- Sn_5 on clean tetragonal W2N(001) (β-Mo2N structure), most stable of the structures adsorbed flat: DFT-PBEsol (remark: the surface is metastable, as it has a lower form; the flat form isn't level) d_min(Sn-Sn) in the cluster 2.94 angstrom, closest contact with a surface W atom 2.84 angstrom, Q_Bader of the cluster -0.11 e, sum of the Hirshfeld spin moments of the cluster atoms 0.0 Bohr magnetons, cluster adhesion energy referenced to the unrelaxed gas-phase cluster in its supported shape (positive means bound) 14.82 eV
- Sn5/H-Si(111), with one H on every top Si atom, most stable of the structures adsorbed flat: r²SCAN+rVV10 d_min(Sn-Sn) in the cluster 2.82 angstrom, closest contact with a surface H atom 2.58 angstrom, Q_Bader of the cluster 0.10 e, sum of the Hirshfeld spin moments of the cluster atoms 1.9 Bohr magnetons, cluster adhesion energy referenced to the unrelaxed gas-phase cluster in its supported shape (positive means bound) 0.51 eV